Simulation summary

compound; space group; functional; magnetic moment per atom [μB/atom]
Sc5Th2Zr3C4N6; Cm; r2SCAN; 0.00